Q: What does LAK on r2SCAN geometries give for an O atom (bonded to 2 In and 2 Zn; 3.16 Å from the defect) at an O vacancy holding one H (charge +1; as H on metal; the missing O was bonded to 1 In and 3 Zn; nearest metals Zn at 1.7 Å, Zn at 2.2 Å, In at 2.2 Å, Zn at 2.5 Å and Zn at 3.2 Å) in amorphous indium-zinc oxide (1:3 In:Zn) (remark: such values missed their lab check; a learned potential made the glass)?
A: The quadrupole coupling C_Q of ¹⁷O is -1.35 MHz.

Q: What does LAK on r2SCAN geometries give for an O atom (bonded to 2 In and 2 Ga; 3.25 Å from the defect) at an O vacancy holding one H (charge -1; as H on metal; the missing O was bonded to 1 In, 1 Ga and 1 Zn; nearest metals In at 1.9 Å, Ga at 2.0 Å, Zn at 2.4 Å, In at 2.5 Å and Ga at 3.0 Å) in amorphous multicomponent oxide with In, Ga and Zn cations in a mole ratio of 3:2:1 (remark: such values missed their lab check; a learned potential made the glass; it may ionize in a larger cell; metals trap two of the electrons, and in HSE06 such forms are almost never as stable as charge +1; includes a lasting rearrangement of the glass; the sign means little, as η is near 1)?
A: The quadrupole coupling C_Q of ¹⁷O is -2.15 MHz.

Task: estimate the LAK on r2SCAN geometries result for an O atom (bonded to 3 Ga; to 4 Ga without the defect; 2.30 Å from the defect) at an O vacancy holding one H (charge +1; as H on metal; the missing O was bonded to 3 Ga; nearest metals Ga at 1.9 Å, Ga at 2.1 Å, Ga at 2.1 Å, Ga at 3.0 Å and Ga at 3.2 Å) in am-Ga2O3 (remark: such values missed their lab check; a learned potential made the glass).
Answer: quadrupole coupling C_Q of ¹⁷O 4.10 MHz

Q: What does LAK on r2SCAN geometries give for an O atom (bonded to 1 In and 3 Zn; to 2 In and 2 Zn without the defect; 2.82 Å from the defect) at interstitial H (charge -1; as a hydroxyl; nearest metals Zn at 2.5 Å, Zn at 2.6 Å, In at 2.8 Å, Ga at 3.0 Å and In at 3.2 Å) in amorphous In-Ga-Zn oxide (In:Ga:Zn = 2:1:3) (remark: such values missed their lab check; a learned potential made the glass; it may ionize in a larger cell; metals trap two of the electrons, and in HSE06 such forms are almost never as stable as charge +1; includes a lasting rearrangement of the glass; the sign means little, as η is near 1)?
A: The quadrupole coupling C_Q of ¹⁷O is -1.27 MHz.

Task: estimate the r2SCAN with semicore states result for an O atom (bonded to 4 Zn at 1.97 to 1.99 Å) in amorphous indium-zinc oxide (1:5 In:Zn) (defect-free, quenched sample 3) (remark: such values missed their lab check; a learned potential made the glass).
Answer: quadrupole coupling C_Q of ¹⁷O 1.11 MHz

Task: estimate the r2SCAN meta-GGA result for an O atom (bonded to 1 In, 2 Ga and 1 Zn; to 2 Ga and 1 Zn without the defect; 3.52 Å from the defect) at an O vacancy holding two H (charge +2; as one H on metal and a hydroxyl; the missing O was bonded to 2 Ga and 1 Zn; nearest metals Ga at 1.8 Å, Ga at 1.9 Å, Zn at 2.6 Å, Ga at 2.9 Å and Ga at 3.7 Å) in amorphous multicomponent oxide with In, Ga and Zn cations in a mole ratio of 1:4:1 (remark: such values missed their lab check; a learned potential made the glass; the sign means little, as η is near 1).
Answer: quadrupole coupling C_Q of ¹⁷O 4.03 MHz and field-gradient asymmetry η 1

Task: estimate the r2SCAN with semicore states result for an O atom (bonded to 3 Ga and 1 Zn at 1.87 to 2.50 Å) in amorphous multicomponent oxide with In, Ga and Zn cations in a mole ratio of 2:3:1 (defect-free, quenched sample 4) (remark: such values missed their lab check; a learned potential made the glass).
Answer: quadrupole coupling C_Q of ¹⁷O 4.54 MHz

Q: What does r2SCAN meta-GGA give for an O atom (bonded to 3 Zn; 3.17 Å from the defect) at interstitial H (charge +1; as a hydroxyl; nearest metals Ga at 2.5 Å, Zn at 2.6 Å, In at 3.0 Å, Zn at 3.0 Å and Zn at 3.1 Å) in amorphous In-Ga-Zn oxide (In:Ga:Zn = 1:3:6) (remark: such values missed their lab check; a learned potential made the glass; the sign means little, as η is near 1)?
A: The quadrupole coupling C_Q of ¹⁷O is 1.98 MHz and the field-gradient asymmetry η is 0.94.

Q: What does r2SCAN meta-GGA give for an O atom (bonded to 2 Ga and 1 Zn; 3.71 Å from the defect) at an O vacancy holding one H (charge -1; as H on metal; the missing O was bonded to 2 Ga and 1 Zn; nearest metals Ga at 1.2 Å, Ga at 1.7 Å, Zn at 2.7 Å, Ga at 3.5 Å and Zn at 3.6 Å) in amorphous Ga-Zn oxide (Ga:Zn = 1:1) (remark: such values missed their lab check; a learned potential made the glass; metals trap two of the electrons)?
A: The quadrupole coupling C_Q of ¹⁷O is 5.41 MHz and the field-gradient asymmetry η is 0.43.

Task: estimate the HSE06 on r2SCAN geometries result for an O atom (bonded to 4 In; 3.50 Å from the defect) at an O vacancy (charge 0; the missing O was bonded to 1 In and 2 Ga; nearest metals Ga at 1.1 Å, Ga at 1.7 Å, In at 2.6 Å, In at 3.0 Å and Zn at 3.3 Å) in amorphous In-Ga-Zn oxide (In:Ga:Zn = 2:1:1) (remark: such values missed their lab check; a learned potential made the glass; the sign means little, as η is near 1).
Answer: quadrupole coupling C_Q of ¹⁷O 2.13 MHz

Task: estimate the HSE06 on r2SCAN geometries result for an O atom (bonded to 2 In and 2 Zn; 3.08 Å from the defect) at interstitial H (charge -1; as a hydroxyl; nearest metals Zn at 2.3 Å, In at 2.6 Å, In at 2.6 Å, Zn at 2.9 Å and In at 3.0 Å) in amorphous multicomponent oxide with In, Ga and Zn cations in a mole ratio of 4:1:1 (remark: such values missed their lab check; a learned potential made the glass; it may ionize in a larger cell; metals trap two of the electrons, and in HSE06 such forms are almost never as stable as charge +1).
Answer: quadrupole coupling C_Q of ¹⁷O -3.10 MHz

Q: What does r2SCAN meta-GGA give for an O atom (bonded to 2 In and 1 Ga; 2.92 Å from the defect) at an O vacancy holding one H (charge -1; as H on metal; the missing O was bonded to 3 Ga; nearest metals Ga at 1.6 Å, In at 2.2 Å, Ga at 2.3 Å, Ga at 2.9 Å and Ga at 3.4 Å) in amorphous indium-gallium oxide (1:2 In:Ga) (remark: such values missed their lab check; a learned potential made the glass; metals trap two of the electrons, and in HSE06 such forms are almost never as stable as charge +1)?
A: The quadrupole coupling C_Q of ¹⁷O is -3.88 MHz and the field-gradient asymmetry η is 0.65.

Q: What does LAK on r2SCAN geometries give for an O atom (of a hydroxyl; neighbours Zn at 1.97 Å (which has 4 O), Zn at 2.06 Å (4 O), Ga at 2.10 Å (5 O); H at 0.984 Å; 0.98 Å from the defect) at interstitial H (charge +1; as a hydroxyl; nearest metals Zn at 2.3 Å, Zn at 2.5 Å, Ga at 2.7 Å, Ga at 3.0 Å and In at 3.0 Å) in amorphous InGaZnO4 cooled from the melt at 270 K/ps (remark: such values missed their lab check; a learned potential made the glass; the sign means little, as η is near 1)?
A: The quadrupole coupling C_Q of ¹⁷O is -4.53 MHz and the field-gradient asymmetry η is 0.77.

Task: estimate the r2SCAN meta-GGA result for an O atom (bonded to 4 In; 2.48 Å from the defect) at an O vacancy (charge +2; the missing O was bonded to 3 In; nearest metals In at 1.9 Å, In at 2.0 Å, In at 2.2 Å, In at 3.7 Å and In at 3.9 Å) in amorphous indium-zinc oxide (5:1 In:Zn) (remark: such values missed their lab check; a learned potential made the glass).
Answer: quadrupole coupling C_Q of ¹⁷O 2.52 MHz and field-gradient asymmetry η 0.76

Task: estimate the LAK on r2SCAN geometries result for an O atom (bonded to 1 Ga and 3 Zn at 1.90 to 2.05 Å) in amorphous multicomponent oxide with In, Ga and Zn cations in a mole ratio of 2:1:2 (defect-free, quenched sample 5) (remark: such values missed their lab check; a learned potential made the glass).
Answer: quadrupole coupling C_Q of ¹⁷O 2.94 MHz

Q: What does r2SCAN meta-GGA give for an O atom (bonded to 2 In and 2 Zn; 3.57 Å from the defect) at interstitial H (charge +1; as a hydroxyl; nearest metals Zn at 2.4 Å, In at 2.6 Å, In at 2.8 Å, In at 2.9 Å and In at 3.0 Å) in amorphous In-Zn oxide (In:Zn = 2:1) (remark: such values missed their lab check; a learned potential made the glass; the structure isn't a minimum in HSE06)?
A: The quadrupole coupling C_Q of ¹⁷O is 1.79 MHz and the field-gradient asymmetry η is 0.10.

Task: estimate the r2SCAN with semicore states result for an O atom (bonded to 1 In and 2 Ga at 1.81 to 2.05 Å) in amorphous indium-gallium oxide (1:5 In:Ga) (defect-free, quenched sample 4) (remark: such values missed their lab check; a learned potential made the glass).
Answer: quadrupole coupling C_Q of ¹⁷O 6.07 MHz

Task: estimate the LAK on r2SCAN geometries result for an O atom (bonded to 1 In and 3 Zn; 2.84 Å from the defect) at an O vacancy holding one H (charge -1; as H on metal; the missing O was bonded to 4 Zn; nearest metals Zn at 1.8 Å, Zn at 1.8 Å, Zn at 2.0 Å, Zn at 2.1 Å and Zn at 2.9 Å) in amorphous indium-zinc oxide (1:2 In:Zn) (remark: such values missed their lab check; a learned potential made the glass; it may ionize in a larger cell; metals trap two of the electrons, and in HSE06 such forms are almost never as stable as charge +1).
Answer: quadrupole coupling C_Q of ¹⁷O -2.14 MHz

Q: What does HSE06 on r2SCAN geometries give for an O atom (bonded to 4 In; 2.83 Å from the defect) at an O vacancy holding two H (charge +2; as one H on metal and a hydroxyl; the missing O was bonded to 4 In; nearest metals In at 2.1 Å, In at 2.1 Å, In at 2.4 Å, In at 2.6 Å and In at 3.5 Å) in am-In2O3 (remark: such values missed their lab check; a learned potential made the glass)?
A: The quadrupole coupling C_Q of ¹⁷O is 1.48 MHz.

Task: estimate the r2SCAN meta-GGA result for an O atom (bonded to 3 In and 1 Zn; 2.83 Å from the defect) at an O vacancy holding one H (charge -1; as H on metal; the missing O was bonded to 4 In; nearest metals In at 2.0 Å, In at 2.5 Å, In at 2.5 Å, Ga at 2.7 Å and In at 3.2 Å) in amorphous multicomponent oxide with In, Ga and Zn cations in a mole ratio of 10:1:1 (remark: such values missed their lab check; a learned potential made the glass; it may ionize in a larger cell; metals trap two of the electrons, and in HSE06 such forms are almost never as stable as charge +1; includes a lasting rearrangement of the glass).
Answer: quadrupole coupling C_Q of ¹⁷O 5.53 MHz and field-gradient asymmetry η 0.52

Task: estimate the LAK on r2SCAN geometries result for an O atom (bonded to 3 Zn; to 1 In and 3 Zn without the defect; 3.26 Å from the defect) at an O vacancy holding one H (charge +1; as H on metal; the missing O was bonded to 1 Ga and 3 Zn; nearest metals Zn at 1.8 Å, Zn at 1.8 Å, Zn at 2.2 Å, Ga at 2.7 Å and Zn at 3.3 Å) in amorphous multicomponent oxide with In, Ga and Zn cations in a mole ratio of 1:1:2 (remark: such values missed their lab check; a learned potential made the glass).
Answer: quadrupole coupling C_Q of ¹⁷O 1.46 MHz

Q: What does LAK on r2SCAN geometries give for an O atom (bonded to 2 Ga and 2 Zn; to 2 Ga and 1 Zn without the defect; 3.88 Å from the defect) at interstitial H (charge +1; as a hydroxyl; nearest metals Ga at 2.3 Å, Zn at 2.4 Å, Zn at 2.5 Å, Zn at 2.7 Å and Ga at 2.9 Å) in amorphous multicomponent oxide with In, Ga and Zn cations in a mole ratio of 1:3:2 (remark: such values missed their lab check; a learned potential made the glass; includes a lasting rearrangement of the glass)?
A: The quadrupole coupling C_Q of ¹⁷O is 2.13 MHz.

Task: estimate the LAK on r2SCAN geometries result for an O atom (bonded to 3 In and 1 Zn; 3.96 Å from the defect) at interstitial H (charge +1; as a hydroxyl; nearest metals In at 2.6 Å, In at 2.6 Å, In at 2.8 Å, Zn at 2.9 Å and Zn at 3.1 Å) in amorphous indium-zinc oxide (1:1 In:Zn) (remark: such values missed their lab check; a learned potential made the glass).
Answer: quadrupole coupling C_Q of ¹⁷O 2.50 MHz

Q: What does LAK on r2SCAN geometries give for an O atom (bonded to 1 In, 1 Ga and 2 Zn; 3.01 Å from the defect) at interstitial H (charge -1; as a hydroxyl; nearest metals Zn at 2.4 Å, Zn at 2.5 Å, In at 2.7 Å, In at 3.0 Å and Zn at 3.1 Å) in amorphous multicomponent oxide with In, Ga and Zn cations in a mole ratio of 5:1:3 (remark: such values missed their lab check; a learned potential made the glass; it may ionize in a larger cell; metals trap two of the electrons, and in HSE06 such forms are almost never as stable as charge +1)?
A: The quadrupole coupling C_Q of ¹⁷O is 2.88 MHz.